compound & symmetry & case & functional & Seebeck coefficient at 600 K (doping 1e+18 per cm³) [μV/K] & Seebeck coefficient at 600 K (doping 1e+19 per cm³) [μV/K] & Seebeck coefficient at 600 K (doping 1e+20 per cm³) [μV/K] \\
\hline
BaSr3Bi2O & I4mm, #107 & hole transport & HSE06 + SOC & 457 & 262 & 92 \\